Computed values

a 5-atom Al cluster on TiN(111), with a full layer of NH in the places of the next N, lowest form found, unreacted with the surface by r²SCAN+rVV10 (remark: this method missed its lab check; an idealized termination) => E_b = [n E_adatom/slab − E_cluster/slab − (n − 1) E_slab]/n -0.26 eV, energy cost of splitting off one atom as an isolated adatom -0.54 eV, energy per atom relative to the bulk metal 0.45 eV, binding energy per atom relative to free atoms (positive = bound) 3.29 eV, binding energy relative to separate adsorbed clusters of 3 and 2 atoms (positive if bound) -0.19 eV
a 6-atom Rh cluster on Si(111), with one CH3 on each top Si atom, lowest form found, unreacted with the surface by PBEsol (remark: the same calculation in r2SCAN+rVV10 missed its lab check; may include a change of the surface itself; an atom lies within the surface; includes the cost of raising sunken adatoms to the surface; rests on an intact structure that is metastable against reacting with the surface) => E_b = [n E_adatom/slab − E_cluster/slab − (n − 1) E_slab]/n -1.87 eV, energy cost of splitting off one atom as an isolated adatom -1.43 eV
3-atom Ti cluster on θ-TaN(0001) with a full layer of NH in the sites of the next N, lowest-energy motif found, surface reactions not excluded by r²SCAN+rVV10 (remark: this method missed its lab check; it reacts with the surface, and a lower structure may well be missing; the program warned about an electronic state; the slab's magnetism may be an artefact; an idealized termination) => E_b = [n E_adatom/slab − E_cluster/slab − (n − 1) E_slab]/n 0.25 eV, energy per atom relative to the bulk metal -1.94 eV, binding energy per atom relative to free atoms (positive = bound) 6.81 eV
W4 cluster adsorbed on clean alpha-Al2O3(0001), lowest-lying isomer found, unreacted with the support by r²SCAN+rVV10 (remark: this method missed its lab check) => E_b = [n E_adatom/slab − E_cluster/slab − (n − 1) E_slab]/n 2.74 eV, energy cost of splitting off one atom as an isolated adatom 4.05 eV, energy per atom relative to the bulk metal 3.36 eV, binding energy per atom relative to free atoms (positive = bound) 4.99 eV, binding energy relative to separate adsorbed clusters of 2 and 2 atoms (positive if bound) 5.14 eV
6-atom In cluster on α-cristobalite SiO2(101) at 4.9 F nm⁻², lowest-lying isomer found, unreacted with the support by PBEsol (remark: the same calculation in r2SCAN+rVV10 missed its lab check; the program warned about an electronic state) => E_b = [n E_adatom/slab − E_cluster/slab − (n − 1) E_slab]/n 1.57 eV, energy cost of splitting off one atom as an isolated adatom 2.49 eV, binding energy per atom relative to free atoms (positive = bound) 1.74 eV, binding energy relative to separate adsorbed clusters of 4 and 2 atoms (positive if bound) 3.08 eV